According to r²SCAN+rVV10, a shorted capacitor of wurtzite Ga0.67Sc0.33N (0001) between Ag(111) electrodes (8 cation planes thick, ordered alloy with zigzag chains of the rarer cation, fcc Ag strained to fit the film, abrupt single-domain model, at the interface that the polarization points toward) (remark: not checked against measurements) has an area-normalised count of contacts from film scandium to electrode silver of 14.1 per nm², a minimum d(Sc–Ag) across the interface (film Sc, electrode Ag) of 2.78 Å, a mean interfacial bond length between film Sc and electrode Ag of 3.47 Å, an area-normalised count of contacts from film gallium to electrode silver of 21.1 per nm², a minimum d(Ga–Ag) across the interface (film Ga, electrode Ag) of 2.82 Å and a mean interfacial bond length between film Ga and electrode Ag of 2.88 Å.